Simulation summary

the first TS of the aqueous WO2(OH)-OWO2OH + H2SO4 reaction (W-O bond breaking, cluster model of WO3) (3 further explicit waters, etchant at 1 mol/L, its parts already together, a path on which the metal first binds the new group; at this point: W-O forms) was studied in ωB97M-V/SMD//B3LYP-D4, where its Wiberg bond index of the W–O bond to the leaving group equals 0.68, its intrinsic atomic orbital (IAO) charge on the W center equals 2.11 e and its leaving O atom charge (IAO) equals -0.81 e.
the first intermediate in the aqueous cleavage of the W-O bond of WO2(OH)-OWO2OH (a cluster model of WO3) by two HF (3 further explicit waters, etchant at 1 mol/L, its parts already together, a path on which the metal first binds the new group; at this point: with the bond whole and a new group other than water on the metal) was studied in ωB97M-V/SMD//B3LYP-D4, where its Wiberg bond index of the W–O bond to the leaving group equals 0.66, its intrinsic atomic orbital (IAO) charge on the W center equals 2.10 e, its leaving O atom charge (IAO) equals -0.81 e and its W-F WBO (newly formed bond) equals 0.61.
the first intermediate in the aqueous cleavage of the W-O bond of WO2(OH)-OWO2OH (a cluster model of WO3) by HF2⁻ with NH4⁺ (3 further explicit waters, etchant at 1 mol/L, its parts already together, a path on which the metal first binds the new group; at this point: with the bond whole and a new group other than water on the metal) was studied in ωB97M-V/SMD//B3LYP-D4, where its Wiberg bond index of the W–O bond to the leaving group equals 0.63, its intrinsic atomic orbital (IAO) charge on the W center equals 2.08 e, its leaving O atom charge (IAO) equals -0.83 e and its W-F WBO (newly formed bond) equals 0.30.
Within ωB97M-V/SMD//B3LYP-D4, the reaction intermediate for cleavage of the W–O bond in WO2(OH)-OWO2OH (WO3 cluster model) by HBr in aqueous solution (3 further explicit waters, etchant at 1 mol/L, its parts already together, a path on which the metal first binds the new group; at this point: with the bond whole and a new group other than water on the metal) is found to have a Wiberg bond index of the W–O bond to the leaving group of 0.25, an intrinsic atomic orbital (IAO) charge on the W center of 1.92 e, a leaving O atom charge (IAO) of -0.83 e and a W-Br WBO (newly formed bond) of 0.61.
the first intermediate in the aqueous cleavage of the W-O bond of WO2(OH)-OWO2OH (a cluster model of WO3) by HF with H3O⁺ (3 further explicit waters, etchant at 1 mol/L, its parts already together, a path on which the metal first binds the new group; at this point: with the bond whole and a new group other than water on the metal) was studied in ωB97M-V/SMD//B3LYP-D4, where its Wiberg bond index of the W–O bond to the leaving group equals 1.07, its intrinsic atomic orbital (IAO) charge on the W center equals 2.18 e, its leaving O atom charge (IAO) equals -0.77 e and its W-F WBO (newly formed bond) equals 0.61.
Within ωB97M-V/SMD//B3LYP-D4, the transition state in the aqueous cleavage of the W-O bond of WO2(OH)-OWO2OH (a cluster model of WO3) by OH⁻ (4 further explicit waters, etchant at 1 mol/L, hydrolysis; at this point: W-O breaks) is found to have a Wiberg bond index of the W–O bond to the leaving group of 0.07, an intrinsic atomic orbital (IAO) charge on the W center of 2.07 e and a leaving O atom charge (IAO) of -0.84 e.
the second intermediate in the aqueous cleavage of the W-O bond of WO2(OH)-OWO2OH (a cluster model of WO3) by NH2OH (by its O) (3 further explicit waters, etchant at 1 mol/L, a path on which the metal first binds the new group; at this point: with the bond whole and a new group other than water on the metal) was studied in ωB97M-V/SMD//B3LYP-D4, where its Wiberg bond index of the W–O bond to the leaving group equals 0.31, its intrinsic atomic orbital (IAO) charge on the W center equals 2.04 e and its leaving O atom charge (IAO) equals -0.85 e.
Within ωB97M-V/SMD//B3LYP-D4, the first intermediate in the aqueous cleavage of the W-O bond of WO2(OH)-OWO2OH (a cluster model of WO3) by F⁻ (3 further explicit waters, etchant at 1 mol/L, a path on which the metal first binds the new group; at this point: with the bond whole and a new group other than water on the metal) is found to have a Wiberg bond index of the W–O bond to the leaving group of 0.75, an intrinsic atomic orbital (IAO) charge on the W center of 2.17 e, a leaving O atom charge (IAO) of -0.83 e and a W-F WBO (newly formed bond) of 0.58.
Within ωB97M-V/SMD//B3LYP-D4, the first intermediate in the aqueous cleavage of the W-O bond of WO2(OH)-OWO2OH (a cluster model of WO3) by HO2⁻ (keeping its O-O bond) (3 further explicit waters, etchant at 1 mol/L, a path on which the metal first binds the new group; at this point: with the bond whole and a new group other than water on the metal) is found to have a Wiberg bond index of the W–O bond to the leaving group of 0.69, an intrinsic atomic orbital (IAO) charge on the W center of 2.09 e and a leaving O atom charge (IAO) of -0.87 e.
the first transition state in the aqueous cleavage of the W-O bond of WO2(OH)-OWO2OH (a cluster model of WO3) by acetic acid (3 further explicit waters, etchant at 1 mol/L, a path on which the metal first binds the new group; at this point: W-O forms) was studied in ωB97M-V/SMD//B3LYP-D4, where its Wiberg bond index of the W–O bond to the leaving group equals 0.58, its intrinsic atomic orbital (IAO) charge on the W center equals 2.10 e and its leaving O atom charge (IAO) equals -0.83 e.
the second intermediate in the aqueous cleavage of the W-O bond of WO2(OH)-OWO2OH (a cluster model of WO3) by HO2⁻ (keeping its O-O bond) (3 further explicit waters, etchant at 1 mol/L, a path on which the metal first binds the new group; at this point: with the bond whole and a new group other than water on the metal) was studied in ωB97M-V/SMD//B3LYP-D4, where its Wiberg bond index of the W–O bond to the leaving group equals 0.62, its intrinsic atomic orbital (IAO) charge on the W center equals 2.09 e and its leaving O atom charge (IAO) equals -0.87 e.
Within ωB97M-V/SMD//B3LYP-D4, the third TS in the W-O bond-breaking reaction between HF2⁻(aq) and the WO3 model cluster WO2(OH)-OWO2OH (3 further explicit waters, etchant at 1 mol/L, a path on which the metal first binds the new group; at this point: W-O breaks) is found to have a Wiberg bond index of the W–O bond to the leaving group of 0.05, an intrinsic atomic orbital (IAO) charge on the W center of 2.16 e and a leaving O atom charge (IAO) of -0.81 e.
Within ωB97M-V/SMD//B3LYP-D4, TS2 (W–O bond cleavage, WO3 model cluster WO2(OH)-OWO2OH, aqueous HF + H3O⁺ etchant) (3 further explicit waters, etchant at 1 mol/L, its parts already together, a path on which the metal first binds the new group; at this point: H transfer) is found to have a Wiberg bond index of the W–O bond to the leaving group of 0.67, an intrinsic atomic orbital (IAO) charge on the W center of 2.12 e and a leaving O atom charge (IAO) of -0.82 e.